DFT results

Within rVV10, a sheet of AuTlBr4 (space group C2/m) (4 layers) is found to have a cleaving energy of 0.3 J/m2.
Within hybrid DFT (HSE06), neutral Pd on the Au site (Pd_{Au}) in Au2CuPd5 (space group No. 139) (32-atom simulation cell) is found to have an electronic density of states near the Fermi level (within about 0.4 eV) of 0.636 states/eV per atom.
Neutral Ta on the Nb site (Ta_{Nb}) in C6NbTa4Ti (space group No. 156) (48-atom simulation cell) was studied in r²SCAN+rVV10, where its electronic density of states near the Fermi level (within about 0.4 eV) equals 0.308 states/eV per atom.
Within hybrid DFT (HSE06), the (110) surface of β-nickel pyrophosphate (slab thickness = 14.9 Å) (remark: not the ground state) is found to have a γ_surf of 0.4 J/m2.
Within BEEF-vdW, the (110) surface of GaLiPtZr (space group No. 216) (slab thickness = 4.4 Å) is found to have a work function of 3.4 eV.
TiRu3Al2 (space group P-3m1) was studied in MS0, where its electronic density of states near the Fermi level (within about 0.2 eV) equals 0.566 states/eV per atom.
Within DFT (PBEsol), the (100) surface of Fe13Si2 (space group No. 12) (slab thickness = 11.3 Å) is found to have a magnetization M of 1.8 μB per atom.
The (001) surface of Co2Ni2Pt (space group No. 12) (slab thickness = 12.1 Å) was studied in PET-OMat-S (machine-learned potential), where its γ_surf equals 2.5 J/m2.
Within DFT (r2SCAN), Pb on the Co site (Pb_{Co}) in CoCuGaO4 (space group No. 74) (site fraction 1/4) (remark: not the ground state; doubtful) is found to have a substitutional energy of 1.0 eV.
A neutral Na vacancy in Na2UF6 (space group P321) (27-atom cell) was studied in DFT (PBEsol), where its net spin magnetisation per cell equals 5 μ_B and its largest atomic spin magnetic moment equals 1.374 μ_B.
Sc on the Zr site (Sc_{Zr}) (18-fold site) in Co12P7Zr2 (space group No. 174) (site fraction 1/4) was studied in DFT (r2SCAN), where its electronic density of states near the Fermi level (within about 0.4 eV) equals 0.428 states/eV per atom, its spin polarization around the Fermi energy equals 13.50 %, its net spin magnetisation per cell equals 14.31 μ_B and its largest atomic spin magnetic moment equals 1.271 μ_B.
A neutral Se monovacancy (V_{Se}) (site 3 of 4) in Se8TaW3 (space group No. 25) (24-atom simulation cell) was studied in r²SCAN+D3(BJ), where its electronic density of states near the Fermi level (within about 0.4 eV) equals 0.167 states/eV per atom.
A neutral He interstitial in Fe15Co (space group Pm-3m) (32-atom cell, Fe-rich) was studied in DFT (PBEsol), where its defect formation energy equals 4.8 eV.
Within PET-OMat-S (machine-learned potential), a neutral Hg monovacancy (V_{Hg}) (site 3 of 3) in CdHg6Se8Zn (space group No. 111) (pure-element reservoirs, 32-atom supercell) is found to have a defect formation energy of 1.9 eV.
Within HISS, BaCaMnTe3 (space group No. 63) (remark: not the ground state) is found to have a theoretical largest energy gap near the Fermi level of 2.439 eV, a theoretical ε(lowest unoccupied) − ε(highest occupied) of 2.439 eV and a largest atomic spin magnetic moment of 4.614 μ_B.
Within hybrid DFT (HSE06), the (100) surface of FrLiMgTe2 (space group No. 119) (slab thickness = 13.9 Å) is found to have an IP of 5.2 eV.